[RPBE] tetragonal Ru2Al3 (I4/mmm), W_Al center, 2a sublattice of Al (remark: not checked against measurements): relative formation energy of W (most stable site = 0) under extreme Ru-rich conditions, at which a native defect forms at no energy cost = 0.00 eV, relative formation energy of W (most stable site = 0) under extreme Al-rich conditions, at which a native defect forms at no energy cost = 0.00 eV, relative formation energy of W (most stable site = 0) at chemical potentials midway between the two limits = 0.00 eV
[LAK on r2SCAN geometries] amorphous mixed oxide of indium, gallium and zinc in the atomic proportions 4:2:3, Zn atom (bonded to 5 O; to 4 O without the defect; 3.87 Å from the defect) at interstitial H (charge -1; as H on metal; nearest metals In at 1.8 Å, Ga at 2.3 Å, Ga at 2.7 Å, Zn at 2.8 Å and Zn at 3.0 Å) (remark: such values missed their lab check; a learned potential made the glass; usually not the lowest form at this charge): ⁶⁷Zn quadrupolar coupling constant C_Q = 27.5 MHz
[r2SCAN ΔSCF on r2SCAN+rVV10 geometries] Ru(0001) slab with H adatoms in threefold fcc sites at full monolayer coverage, N atom (bonded to C and N, and to Ru of the surface) of intact adsorbed 1,2,4-triazole, at a coverage of 0.99/nm² (remark: not checked against measurements): core-level N 1s binding-energy shift (relative to N bonded to C and N in gaseous triazole, after adding the adsorbate-free surface's work function) = -0.87 eV, initial-state part of the N 1s shift (relative to N bonded to C and N in gaseous triazole, after adding the adsorbate-free surface's work function) = 1.85 eV, final-state (screening) part of the N 1s shift (relative to N bonded to C and N in gaseous triazole, after adding the adsorbate-free surface's work function) = -2.72 eV
[HSE06] N_O in a-Ga2O3, at an O site with original Ga–O bond lengths of 1.86, 1.86 and 1.91 Å (remark: a learned potential made the glass; not checked against measurements, and a related check on crystals missed; a single hole may be bound too weakly; one site in one model; includes a lasting rearrangement of the glass): E_CBM - E(+/0) = 0.54 eV, E(+/0) - E_VBM = 3.13 eV
[ωB97M-V//r2SCAN+rVV10] fluorinated wurtzite ZnO(10-10), with 11.9 F per nm², reaction Zn(THF)* + THF(g) → Zn(THF)2* at a top Zn atom (originally bonded to 4 F and 1 O), 1.34 nm² cell (remark: not checked against measurements; the surface is metastable, as it has a lower form): ligand uptake energy (negative = exothermic) = -1.21 eV
[ωB97M-V/SMD//B3LYP-D4 with 12 explicit outer waters] ligand-exchange equilibrium [RuOF3(OH)(H2O)] + HF ⇌ [RuOF4(H2O)] + H2O in water (remark: not checked against measurements, and ωB97M-V/SMD's mean absolute error on binding constants is 1.8 log units; a closed shell was kept, though an open one is lower; spin-contaminated): logarithmic equilibrium constant log K at 25 °C = -10.3, standard Gibbs free energy of reaction at 25 °C = 58.9 kJ/mol
[r2SCAN+rVV10] Si3N4 (amorphous), one Ne atom, lowest-energy interstitial site of one cell, centre 2.7 Å from the nearest pristine host atom, shortest contact with the host Ne···N 2.72 Å, static configuration (remark: a learned potential made the glass): net charge on the Ne atom by Bader partitioning = -0.04 e, maximum displacement d_max of any glass atom = 0.03 Å, glass deformation energy E_def = 0.01 eV
[B2GP-PLYP-D3(BJ)//ωB97X-D3(BJ)] HfCl3(O2CH) → HfCl2(O2CH) + Cl (gas phase) (remark: not checked against measurements): D_0 = 5.24 eV